When dissociation of adsorbed CO into adsorbed C and O atoms on the Ni/Si-terminated NiSi(111) surface is calculated with optB88-vdW//rev-vdW-DF2 (remark: not checked against measurements; the surface itself rearranges), the energy of reaction with all species adsorbed separately is -1.08 eV. When the reaction Ru(dmbd)(CO)3 → Ru(dmbd)(CO)2* + CO* (dissociative adsorption; dmbd = 2,3-dimethylbutadiene) on bare TiN(100) (1.16 nm² cell) is calculated with RPBE//r2SCAN+rVV10 (remark: not checked against measurements; a further reaction gives a lower product), the reaction energy relative to the separated reactants is 1.25 eV. We ran optB88-vdW//rev-vdW-DF2 on the elementary step *Zn(N(CH3)2) → *Zn + *N(CH3)2 over Mo(110) (remark: this method puts whole depositions too far uphill) and found that its energy of reaction with all species adsorbed separately is -0.51 eV. When the reaction Si-O + NH3 → Si-NH2 + H-O of one molecule with one Si-O bond in Si2N2O in non-crystalline form (for one 1.63 Å Si–O bond selected for low transition-state energy, attacked Si coordinated by 3 O and 1 N, leaving O by 2 Si, Si–O–Si angle 122°) is calculated with rev-vdW-DF2 on r2SCAN+rVV10 geometries (remark: the same calculation in r2SCAN+rVV10 missed its lab check on reaction energies; a learned potential made the glass; the attacked bond doesn't fully break), the energy of reaction from the separated gas molecule and glass, negative when energetically favored is 0.09 eV. We ran rev-vdW-DF2 on the reaction Rh(PF3)* → Rh* + PF3* on Si-terminated MnP-type RhSi(011) (axes b < a < c) (remark: this method puts whole depositions too far uphill) and found that its energy of reaction with all species adsorbed separately is 0.69 eV. When the reaction Zr(NMe2)4 → C8H23N4Zr* + H* (by C-H scission; Zr(NMe2)4 = tetrakis(dimethylamido)zirconium) on clean (0001) facet of Ru (1.01 nm² supercell) is calculated with RPBE//r2SCAN+rVV10 (remark: not checked against measurements), the ΔE_rxn (separated reactants → adsorbed products) is -0.04 eV. We ran rev-vdW-DF2 on the surface reaction HCOOH(ads) + F(ads) → HCOO(ads) + HF(ads) on Ir(111) (remark: not checked against measurements) and found that its energy of reaction with all species adsorbed separately is -0.54 eV. We ran optB88-vdW//r2SCAN+rVV10 on the reaction O-H* + Hf(NMe2)4 → O-Hf(NMe2)3* + HNMe2 (Hf(NMe2)4 = tetrakis(dimethylamido)hafnium) at a full inhibitor layer of butanal (bound by butanal + H* → C4H9O*; 3.0 per nm²) on hydroxylated monoclinic ZrO2(-111), with 4.5 bridging OH per nm² (1.33 nm² cell) (remark: not checked against measurements) and found that its ΔE_rxn (separated reactants → adsorbed products) is -1.24 eV.